Calculated properties

Task: estimate the ωB97M-V//r2SCAN+rVV10 result for the reaction O-GaEt2* → O-GaHEt* + CH2=CH2 (β-hydride elimination; following O-H* + GaEt3 → O-GaEt2* + C2H6; the grafted Ga is bonded to one O and one OH of the surface) on α-cristobalite SiO2(101) with 4.9 single silanols per nm² (1.63 nm² cell) (remark: not checked against measurements).
Answer: activation barrier 2.22 eV and reverse barrier (from the adsorbed products) 0.88 eV